r2SCAN predicts that the (111) surface of simple cubic Ge (Pm-3m) (7.7 Å film) has a density of electronic states g(E) within roughly 0.2 eV on either side of the Fermi level of 0.429 states/eV per atom.
PBE gives a freestanding sheet of BiSbSe$_{3}$ an electron affinity χ of 4.87 eV.
PBE predicts that Sn replacing Si (Sn$_{Si}$) (10-fold site) in CoNiSi$_{4}$ (R-3m) (substituted fraction x = 1/16) has a density of electronic states g(E) within roughly 0.4 eV on either side of the Fermi level of 0.199 states/eV per atom.
PET-OMat-S (machine-learned potential) gives FePd (R-3m) an elastic modulus C$_{44}$ of 60.33 GPa.